Simulation summary

Compound	Case	Theory	Remark	Charge state of lowest formation energy over the whole Si band gap [e]
a Si dangling bond (backed by three Si) near the interface of SiO2 on Si(001) under 1.5% biaxial tension	0.9 Å into the Si from interface 2	HSE	one site in one model; shallow levels aren't counted	0.00